Calculated properties

crystal, system, method, lowest Wiberg bond order from Y to the ligand's O, highest Wiberg bond order from Y to the ligand's O, Y–Ow Wiberg bond index (min), largest Y–water Wiberg bond order
aqueous [Y(NO3)(H2O)7]²⁺, "capped square antiprismatic, singlet, ligand bound by 2 O; ligand, in any protonation state: nitrate", ωB97M-V/SMD//B3LYP-D4 with no outer waters, 0.23, 0.28, 0.28, 0.32